Computed values

formula; space group; case; method; result
Nb3VPt4Si4; Pm, no. 6; -; PBEsol; "electronic density of states near the Fermi level (within about 0.4 eV) 0.645 states/eV per atom; near-E_F spin polarization 7.35 %; max. atomic spin moment m_s 0.763 μ_B"
TaAsP; P2/c, no. 13; under uniaxial strain of +1.6% in the [010] direction, other dimensions fixed; PET-MAD-S 1.6 (machine-learned potential); "elastic strain energy 2.572 meV/atom; applied uniaxial stress (σ > 0 for tension) 2.956 GPa"
Ti5Ga2N3; R-3m; -; mBEEF; electronic density of states near the Fermi level (within about 0.2 eV) 0.505 states/eV per atom
CeNiMg; P-62m, no. 189; -; HSE06; heat of formation -0.21 eV/atom